[LDA] hexagonal BN [P-6m2, hexagonal], 2D form, 1 layer: hole mass (harmonic mean over directions) = 0.619 m_e
[r²SCAN] ordered Hf0.4Zr0.6S2, Cl_{S} (site 2 of 5) in a sheet, 1 in 20: lattice constant a = 3.667 Å, lattice constant b = 15.99 Å, height between the outermost atoms = 2.995 Å, mean distance from the doped site to its 3 nearest neighbours = 2.714 Å, change in area per atom = -0.488 %
[PBE+D3] trigonal ordered InSe0.5S0.5 [P3m1, trigonal]: mean electron mass = 0.10 electron masses
[GGA-PBE] rhombohedral N2SiZn [R3m, rhombohedral], Li_{i}^0, 28-atom cell: theoretical widest gap near the Fermi level = 1.323 eV, theoretical gap between filled and empty levels = 0.000 eV